At the DFT-r2SCAN level, Al1 C1 Hf1 Ti2 (P4/mmm, no. 123) shows a cell volume per atom of 15.5 A^3/atom.
According to r²SCAN+rVV10, C6H4N2O10Zn (C2/c, no. 15) has a cell volume per atom of 9.6 A^3/atom.
At the DFT-r2SCAN level, Ga3 Mg3 Pt1 Si2 (P-62m, no. 189) shows a mean Bader atomic volume of magnesium of 6.1 Å³, a mean Bader atomic volume of platinum of 27.3 Å³, a mean Bader atomic volume of gallium of 16.9 Å³ and a mean Bader atomic volume of silicon of 28.7 Å³.
At the r²SCAN+U level, Mg1 Mo1 O12 P3 Ti1 (R3c, no. 161) shows a G of 51.6 GPa, an E-modulus of 137 GPa, a Poisson's ratio ν of 0.32, a crystal density of 3.35 g/cm3, a modulus of hydrostatic compression of 127 GPa and an A^U of 0.09.
According to DFT-r2SCAN, ordered K0.5Li1.5NpS3 (C2/m, no. 12) has a cell volume per atom of 23.8 A^3/atom.
At the r²SCAN+rVV10 level, Fr2 Pa1 Te3 (C2/m, no. 12) shows an unsigned on-site spin magnetic moment (Pa, w/ SOC) of 0.99 Bohr magnetons.
At the DFT-r2SCAN level, Cu3 Pt2 Zn3 (Pmmm, no. 47) shows a reflectance (λ = 450 nm) of 50 %, a reflectance (λ = 550 nm) of 59 %, a reflectance (λ = 633 nm) of 69 % and a reflectance (λ = 650 nm) of 70 %.
According to r²SCAN+rVV10, C12H6CdF2N2O4 (C2/c, no. 15) has an average net Bader charge per Cd atom of 1.42 e, an average net Bader charge per C atom of 0.57 e, an average net Bader charge per O atom of -1.27 e, an average net Bader charge per N atom of -1.31 e, an average net Bader charge per H atom of 0.14 e and an average net Bader charge per F atom of -0.69 e.